First-principles data

Calculations on monoclinic CaAg3Ga3 (010) (P21/m, #11) (film 8.7 angstroms in thickness) with HSE06 (remark: doubtful: it includes the strain energy of another functional's geometry) yield a specific surface energy of 0.7 J/m².

Calculations on the (110) surface of Ba2CaWO6 (Fm-3m) (11.8 Å film) with GGA-PBEsol yield a specific surface energy of 0.9 J/m².

Calculations on orthorhombic Co2Pd6Ni (100) (Fmmm, #69) (film 5.7 angstroms in thickness) with MACE-MPA-0 (machine-learned potential) yield a specific surface energy of 1.7 J/m².

With LDA, we obtain for the (100) surface of BaMgCu (P4/nmm) (10.8 Å film) (remark: doubtful: it includes the strain energy of another functional's geometry) a specific surface energy of 0.8 J/m².